First-principles data

Task: estimate the DFT (r2SCAN) result for the (111) SrLaGa3O7 surface (space group No. 35).
Answer: surface energy σ 1.18 J/m2